First-principles data

formula, symmetry, case, theory, remark, calculated bandgap [eV]
Hf3NbO8, Cmmm, -, HSE12s, "doubtful: a missing or small moment may come from starting with too little spin, or none", 0.00
ordered CaNiSi0.75Ge0.25, "R3, no. 146", +1.5% isotropic strain within the (0001) plane, HSE, -, 0.00
Pd3Au3In2, Pmmm, -, HSE, -, 0.00
ZrS2, -, sheet, HSE, -, 2.08
ordered MgSi0.5Ge0.5PAs, "P1, no. 1", "P1 chemical order, 58% hetero-pairs", M05-2X, -, 3.91
Nb6V, "C2/m, no. 12", -, GGA-PBEsol, -, 0.00
Sc3IrO6, R-3, -, r²SCAN0, -, 4.95
ordered Hf0.25Ti0.75Si, "Pmmm, no. 47", -, SCAN, -, 0.00
C10H6Cl2N2S2, "P-1, no. 2", at p = 4 GPa, SCAN+rVV10, -, 2.23
Li8Si, "I4/mmm, no. 139", -, HSE, -, 0.00
half-Heusler ZrPdPb, -, -, TASK, -, 0.52
Ti2Pt2S3Se5, Pm, -, TM, -, 0.00
GeSb2S4, R-3m, -, rev-vdW-DF2, -, 0.00
W4AuGeC2, "P-6m2, no. 187", lattice parameters set to Cr4AuGeC2 values, rMS-RPBEl, -, 0.00
Sr2RuS4, I4/mmm, at 1 GPa, HSE, -, 0.00
LaSc3As4Se4, "Pm, no. 6", -, GW (G0W0 from r²SCAN), -, 0.42